## monoclinic Li3Co3TeO8 (space group C2/m)
PBE+U results
lattice constant a: 10.40 Å
b-axis length: 6.125 Å
c: 6.043 Å
β (conventional cell): 124.9 degrees

## Nb2S2SeTe (space group P3m1), P3m1 order with 23% unlike pairs
PBE+D3(BJ) results
lattice constant a: 3.393 Å
c: 12.46 Å
ρ: 6.104 g cm⁻³
nearest-neighbor distance averaged over all atoms: 2.561 Å

## tetragonal neodymium copper oxide (Nd2CuO4) (space group I4/mmm), -0.75% biaxial strain in the (001) plane
DFT (PBEsol) results
lattice constant a: 3.863 Å
c: 11.80 Å
ρ: 7.846 g cm⁻³
nearest-neighbor distance averaged over all atoms: 2.136 Å
minimum distance from Nd to its nearest neighbors: 2.289 Å
maximum first-shell Nd–neighbour separation r_max: 2.587 Å
experiment: unstrained Nd2CuO4 (T', I4/mmm): a = 3.934 Å (single crystal); unstrained Nd2CuO4 (tetragonal, I4/mmm): density = 7.3 g/cm³

## ZrRuGe2Si2 (space group C2), -3% uniaxial strain along [010]
DFT (PBEsol) results
lattice constant a: 4.845 Å
b-axis length: 8.118 Å
c: 5.137 Å
ρ: 7.316 g cm⁻³
nearest-neighbor distance averaged over all atoms: 2.649 Å
minimum distance from Zr to its nearest neighbors: 2.657 Å

## SnSi2Ge3 (space group Imm2), -0.5% uniaxial strain along [001]
r2SCAN meta-GGA results
lattice constant a: 4.051 Å
b-axis length: 12.15 Å
c: 5.708 Å
ρ: 4.642 g cm⁻³
nearest-neighbor distance averaged over all atoms: 2.430 Å
minimum distance from Sn to its nearest neighbors: 2.595 Å

## hexagonal MoVS2Se2 (space group P-6m2), +1.5% biaxial strain in the (0001) plane
PBE+D3(BJ) results
lattice constant a: 3.265 Å
c: 11.94 Å
ρ: 5.558 g cm⁻³
nearest-neighbor distance averaged over all atoms: 2.450 Å
minimum distance from Mo to its nearest neighbors: 2.522 Å
maximum first-shell Mo–neighbour separation r_max: 2.522 Å

## δ′-Ti2N
DFT (PBEsol) results
lattice constant a: 4.108 Å
c: 8.775 Å
ρ: 4.922 g cm⁻³
nearest-neighbor distance averaged over all atoms: 2.031 Å
minimum distance from Ti to its nearest neighbors: 2.031 Å
maximum first-shell Ti–neighbour separation r_max: 2.060 Å
experiment: a = 4.226, c = 8.452 Å (tetragonal ordered, annealed at 800 K); Ti2N (P42/mnm): density = 4.91 g/cm³ (X-ray density)

## Hf2ZrTiO8 (space group I-4)
DFT (PBEsol) results
lattice constant a: 5.009 Å
c: 10.34 Å
ρ: 7.991 g cm⁻³
nearest-neighbor distance averaged over all atoms: 1.974 Å

## cubic lithium calcium silicide (Li2CaSi) (space group Fm-3m)
DFT (PBE) results
lattice constant a: 6.578 Å
ρ: 1.915 g cm⁻³
nearest-neighbor distance averaged over all atoms: 2.848 Å

## rhombohedral ordered Mg0.5Zn0.5GeO3 (space group R3), at 6 GPa
DFT (PBEsol) results
lattice constant a: 4.929 Å
c: 13.63 Å
ρ: 5.749 g cm⁻³
nearest-neighbor distance averaged over all atoms: 1.886 Å

## W2S3Se (space group P3m1)
PBE+D3(BJ) results
lattice constant a: 3.184 Å
c: 12.29 Å
ρ: 8.352 g cm⁻³
nearest-neighbor distance averaged over all atoms: 2.430 Å
minimum distance from S to its nearest neighbors: 2.406 Å
maximum first-shell S–neighbour separation r_max: 2.414 Å

## orthorhombic zirconium tin selenide (ZrSnSe4) (space group Imma)
DFT (PBE) results
lattice constant a: 7.613 Å
b-axis length: 7.799 Å
c: 11.21 Å
ρ: 5.247 g cm⁻³
nearest-neighbor distance averaged over all atoms: 2.720 Å
minimum distance from Se to its nearest neighbors: 2.701 Å